At the DFT-LDA level, Ta (space group Im-3m) (+2% uniaxial strain along [001]) shows a Drude plasma energy (along c) of 8.732 eV, a resistivity times mean free path, ρλ (mean over directions) of 4.211 10⁻¹⁶ Ω m², a resistivity times mean free path, ρλ (in the basal plane) of 4.132 10⁻¹⁶ Ω m² and a resistivity times mean free path, ρλ (along c) of 4.379 10⁻¹⁶ Ω m². Measurements on unstrained Ta (Im-3m) find a plasma energy of 6.2 eV. At the rVV10 level, HfTiSe4 (space group C2/c) shows a density of states within about 0.4 eV of the Fermi level of 0.307 states/eV per atom, a shear modulus (Hill average) of 22.40 GPa, a Young's modulus (Hill average) of 55.74 GPa, a highest zone-centre vibration of the computed cell of 254.6 cm⁻¹ and a Poisson's ratio (Hill average) of 0.244.